Simulation summary

Fr2CuF6 (Fm-3m), point defect Zn_Cu, 1 of 4 replaced
functional: DFT-r2SCAN
remark: doubtful
net spin moment of the cell: 1 μB

YScAs (P4/nmm), (100) facet, 6.1 Å thick film
functional: DFT (LDA)
remark: doubtful: it includes the strain energy of another functional's geometry
surface energy: 1.47 J/m2

Ba7Al13 (P-3m1)
functional: DFT-HSE06
density of states within about 0.4 eV of the Fermi level: 0.373 states/eV per atom

LaAuGaAl2, (100)-oriented film, ~9 Å thick ({100} of the parent tetragonal lattice)
functional: DFT-PBEsol
density of states within about 0.2 eV of the Fermi level: 0.611 states/eV per atom

CaAg2GeF8 (Cmmm), neutral point defect Ge_i, simulation box of 24 atoms
functional: DFT-r2SCAN
calculated widest gap near the Fermi level: 2.007 eV
calculated gap between filled and empty levels: 0.641 eV

Ca2RhAl3 (P63/mmc), neutral point defect Al_Rh, 36-atom host supercell, chemical potentials taken from the elemental phases
functional: DFT-HSE06
remark: doubtful: it includes the strain energy of another functional's geometry
formation energy: 1.55 eV

TaNb3C2N2 (P-6m2), neutral point defect V_Nb (next to 3 C and 3 N), 32-atom host supercell, chemical potentials taken from the elemental phases
functional: PET-OMat-S (machine-learned potential)
formation energy: 3.38 eV

RuNiCu2 (R3m), (11-20) facet, 7.7 Å thick film
functional: HSE03
remark: doubtful: the cells may be in different spin or electronic states, so their differences needn't come from the stated change
work function: 4.33 eV

Au4CuGa (Cmmm), (010) facet, 10.9 Å thick film
functional: vdW-DF3-opt2
density of states within about 0.2 eV of the Fermi level: 0.326 states/eV per atom

PdPS (P213), (001) facet, 14.5 Å thick film
functional: DFT-PBEsol
density of states within about 0.2 eV of the Fermi level: 0.355 states/eV per atom

ZrHf2Se6 (P-31m)
functional: MN12-SX
electron effective mass: 0.54 m_e

HfZr3VN5 (I4mm), (110) facet, 6.7 Å thick film
functional: DFT-r2SCAN
remark: not the ground state
mean distance to the nearest neighbour: 2.164 Å
distance between the film's outermost nuclei: 4.765 Å
shortest distance between two atoms: 1.934 Å

Ru2PtAg (R3m)
functional: DFT-PBEsol
bulk modulus: 241 GPa

Mg2CuAl, (0001)-oriented film, thickness ≈ 13 Å, indices referred to the ordered cell, Zn substituted for the outermost Mg
functional: DFT-HSE06
calculated band gap: 0.00 eV

K2Li4SbAs (Pmm2)
functional: TASK
electron effective mass: 0.58 m_e

Be2Zn3S3Se2 (R3m), neutral point defect V_S (next to 3 Be and 1 Zn), simulation box of 40 atoms
functional: DFT-HSE06
calculated widest gap near the Fermi level: 2.074 eV
calculated gap between filled and empty levels: 2.074 eV

Hf3S4Se2 (P31m), neutral S interstitial, 27-atom cell, from the pure elements
functional: rVV10
formation energy: 1.37 eV

WRuNi2 (I4/mmm), (100) facet, 5.4 Å thick film
functional: DFT-r2SCAN
mean distance to the nearest neighbour: 2.516 Å
distance between the film's outermost nuclei: 3.599 Å
shortest distance between two atoms: 2.489 Å

Co2Al5 (P63/mmc), point defect Ga_Al (next to 10 Al and 3 Co), 1 of 20 replaced
functional: SOGGA
density of states within about 0.4 eV of the Fermi level: 0.288 states/eV per atom

HfZr2Ti4N7 (R3m)
functional: WC
density of states within about 0.4 eV of the Fermi level: 0.383 states/eV per atom

MgY2AlN (P4/mmm), neutral point defect Mg_Y, simulation box of 40 atoms
functional: DFT-HSE06
density of states within about 0.4 eV of the Fermi level: 0.164 states/eV per atom

BeCu2Br4 (I-42m), (100) facet, 11.2 Å thick film
functional: DFT (LDA)
electron affinity: 3.89 eV

Pt2Sn (I4/mmm), point defect Cu_Pt, 1 of 16 replaced
functional: DFT-PBEsol
density of states within about 0.4 eV of the Fermi level: 0.357 states/eV per atom

Rb2SSe2 (Cmc21)
functional: DSH
calculated band gap: 2.72 eV